PET-OMat-S (machine-learned potential) run on CoIrNiPtCu6 in P1, 2/2 superlattice finished: G_VRH = 71.05 GPa, Young's modulus (Voigt–Reuss–Hill average) = 187.5 GPa, Poisson's ratio ν_H in the Hill approximation = 0.319, longitudinal wave speed c_L in a polycrystal = 4.739 km/s, aggregate shear-wave velocity V_S = 2.442 km/s, Debye temperature Θ_D from the average sound velocity = 352.2 K
PET-OMAD-S (machine-learned potential) run on intermetallic W6SnPb in Pm-3, 1/1 superlattice finished: G_VRH = 100.1 GPa, Young's modulus (Voigt–Reuss–Hill average) = 264.0 GPa, highest phonon frequency at q = 0 for the cell used in the calculation = 212.1 1/cm, Poisson's ratio ν_H in the Hill approximation = 0.319, longitudinal wave speed c_L in a polycrystal = 4.616 km/s, aggregate shear-wave velocity V_S = 2.381 km/s
DFT-r2SCAN run on CdTiAlGa in Pmmm, 3 + 3 superlattice (remark: doubtful: differences from other cells or methods may come from unequal k-meshes, smearings or other settings) finished: G_VRH = 64.50 GPa, Young's modulus (Voigt–Reuss–Hill average) = 160.5 GPa
PET-MAD-S 1.6 (machine-learned potential) run on magnesium zinc selenide Mg3ZnSe4 in P-43m finished: G_VRH = 20.16 GPa, Young's modulus (Voigt–Reuss–Hill average) = 53.41 GPa, elastic modulus C11 = 66.80 GPa, elastic modulus C12 = 42.78 GPa, elastic modulus C44 = 28.52 GPa, highest phonon frequency at q = 0 for the cell used in the calculation = 312.1 1/cm
SevenNet-0 (machine-learned potential) run on zirconium titanium nickel silicide ZrTi2NiSi4 in Pm finished: G_VRH = 44.31 GPa, Young's modulus (Voigt–Reuss–Hill average) = 118.8 GPa, Poisson's ratio ν_H in the Hill approximation = 0.341, longitudinal wave speed c_L in a polycrystal = 6.238 km/s, aggregate shear-wave velocity V_S = 3.065 km/s, Debye temperature Θ_D from the average sound velocity = 408.8 K
EAM (force field) run on intermetallic Zr8FeNiCo2 in P42_12, 2/2 superlattice (remark: doubtful: it relaxed to a cell whose proportions differ from the given one's by over 8%) finished: G_VRH = 37.50 GPa, Young's modulus (Voigt–Reuss–Hill average) = 102.5 GPa, Poisson's ratio ν_H in the Hill approximation = 0.367, longitudinal wave speed c_L in a polycrystal = 4.911 km/s, aggregate shear-wave velocity V_S = 2.254 km/s, Debye temperature Θ_D from the average sound velocity = 288.3 K
PET-MAD-S 1.6 (machine-learned potential) run on intermetallic Hf2Zr4Pt3Rh3 in Pmmm, 1/1 superlattice finished: G_VRH = 59.32 GPa, Young's modulus (Voigt–Reuss–Hill average) = 159.0 GPa, Poisson's ratio ν_H in the Hill approximation = 0.340, longitudinal wave speed c_L in a polycrystal = 4.500 km/s, aggregate shear-wave velocity V_S = 2.215 km/s, Debye temperature Θ_D from the average sound velocity = 280.0 K
EAM (force field) run on NiAuAg2 in R3m finished: G_VRH = 35.43 GPa, Young's modulus (Voigt–Reuss–Hill average) = 96.85 GPa, elastic modulus C11 = 186.7 GPa, elastic modulus C12 = 100.2 GPa, elastic modulus C13 = 83.41 GPa, elastic modulus C33 = 183.5 GPa
SevenNet-0 (machine-learned potential) run on Al3Ga3N3P2As in P1, 2/2 superlattice finished: G_VRH = 31.40 GPa, Young's modulus (Voigt–Reuss–Hill average) = 83.21 GPa, Poisson's ratio ν_H in the Hill approximation = 0.325, H_V (empirical estimate) = 4.742 GPa, longitudinal wave speed c_L in a polycrystal = 5.468 km/s, aggregate shear-wave velocity V_S = 2.785 km/s
MACE-MPA-0 (machine-learned potential) run on zirconium platinum cobalt germanide Zr2PtCo3Ge4 in P-4m2 finished: G_VRH = 43.65 GPa, Young's modulus (Voigt–Reuss–Hill average) = 120.8 GPa, elastic modulus C11 = 209.7 GPa, elastic modulus C12 = 138.8 GPa, elastic modulus C13 = 158.4 GPa, elastic modulus C33 = 231.2 GPa
PET-OMat-S (machine-learned potential) run on Pt2Mo-type VNi2 in Immm finished: G_VRH = 80.51 GPa, Young's modulus (Voigt–Reuss–Hill average) = 212.8 GPa, Poisson's ratio ν_H in the Hill approximation = 0.322, longitudinal wave speed c_L in a polycrystal = 6.124 km/s, aggregate shear-wave velocity V_S = 3.141 km/s, Debye temperature Θ_D from the average sound velocity = 465.1 K
SevenNet-l3i5 (machine-learned potential) run on intermetallic Nb4FeCu in P4/mbm, 2/2 superlattice finished: G_VRH = 36.81 GPa, Young's modulus (Voigt–Reuss–Hill average) = 103.7 GPa, Poisson's ratio ν_H in the Hill approximation = 0.408, longitudinal wave speed c_L in a polycrystal = 5.309 km/s, aggregate shear-wave velocity V_S = 2.091 km/s, Debye temperature Θ_D from the average sound velocity = 279.2 K